Calculated properties

formula & symmetry & functional & result \\
\hline
InPS2Se2 & C2 & r²SCAN & powder SHG coefficient 36.9 pm/V; largest second-harmonic generation d coefficient for all-parallel polarisations 53.8 pm/V; Miller's ratio 0.305 pm/V \\
SrZnB2O5 & C2 & r²SCAN & powder SHG coefficient 1.38 pm/V; largest second-harmonic generation d coefficient for all-parallel polarisations 2.33 pm/V; Miller's ratio 0.208 pm/V \\
Zn2GaO2N & Cmc21 & r²SCAN & powder SHG coefficient 3.50 pm/V; largest second-harmonic generation d coefficient for all-parallel polarisations 6.78 pm/V; Miller's ratio 0.069 pm/V \\
Mg2O7SrTi2 & Imm2 & r²SCAN & powder SHG coefficient 9.08 pm/V; largest second-harmonic generation d coefficient for all-parallel polarisations 12.5 pm/V; Miller's ratio 0.200 pm/V \\
C12A7 & I-4 & r²SCAN & powder SHG coefficient 0.11 pm/V; largest second-harmonic generation d coefficient for all-parallel polarisations 0.15 pm/V; Miller's ratio 0.023 pm/V \\
Ag2BeGeS4 & I-4 & r²SCAN & powder SHG coefficient 23.9 pm/V; largest second-harmonic generation d coefficient for all-parallel polarisations 32.7 pm/V; Miller's ratio 0.147 pm/V \\
high quartz (silica) & - & r²SCAN & powder SHG coefficient 0.00 pm/V; largest second-harmonic generation d coefficient for all-parallel polarisations 0.00 pm/V \\
SrBr2·6H2O & P321 & r²SCAN & powder SHG coefficient 0.24 pm/V; largest second-harmonic generation d coefficient for all-parallel polarisations 0.35 pm/V; Miller's ratio 0.070 pm/V \\